When CsRbBr2F12 (R-3m) is calculated with PET-MAD-S 1.6 (machine-learned potential), the ΔHf is -1.63 eV/atom.